{"compound": "gas-phase reaction CH2F2 → CHF2 + H", "method": "rev-vdW-DF2//PBE0-D3(BJ)", "remark": "not checked against measurements", "molar reaction enthalpy at 298 K [kJ/mol]": 414.1}
{"compound": "gas-phase reaction AlCl2(NiPr2) → AlHCl2 + iPrN=CMe2", "method": "ωB97M(2)//PBE0-D3(BJ)", "remark": "not checked against measurements", "enthalpy change of the reaction at 298 K [kJ/mol]": 155.1}
{"compound": "gas-phase reaction Rh(Me-amd)(C2H4)2 + H2 → RhH(C2H4)2 + HMe-amd", "system": "Me-amd: N,N'-dimethylacetamidinato", "method": "r²SCAN-D4//PBE0-D3(BJ)", "remark": "not checked against measurements", "enthalpy change of the reaction at 298 K [kJ/mol]": 94.9}
{"compound": "gas-phase reaction Al(CH3CH(CH2)CH3)F2 → Al(CH3CH(CH2)CH3)F + F", "method": "PBE0-D3(BJ)", "remark": "not checked against measurements", "molar reaction enthalpy at 298 K [kJ/mol]": 632.5, "molar reaction entropy at 298 K, 1 bar [J/(mol K)]": 141}
{"compound": "gas-phase reaction AsH2(tBu) + NH3 → AsH(tBu)(NH2) + H2", "method": "PBE0-D3(BJ)", "remark": "not checked against measurements", "enthalpy change of the reaction at 298 K [kJ/mol]": 41.0, "ΔS of reaction at T = 298 K and p = 1 bar [J/(mol K)]": -29}
{"compound": "gas-phase reaction TaH(OMe)4 → Ta(OMe)3 + MeOH", "method": "CCSD(T)//PBE0-D3(BJ)", "remark": "not checked against measurements", "enthalpy change of the reaction at 298 K [kJ/mol]": 241.3}
{"compound": "gas-phase reaction Al(CH3CH(CH3)O)I2 → AlI2 + CH3CH(CH3)O", "method": "ωB97M(2)//PBE0-D3(BJ)", "remark": "not checked against measurements", "molar reaction enthalpy at 298 K [kJ/mol]": 467.6}
{"compound": "exchange reaction Al(C₂H₅)₃(g) + AlH₃(g) → AlH(C₂H₅)₂(g) + AlH₂(C₂H₅)(g)", "method": "PBE0-D3(BJ)//ωB97X-D3(BJ)", "remark": "not checked against measurements", "ΔH of reaction at 298 K [kJ/mol]": -0.4}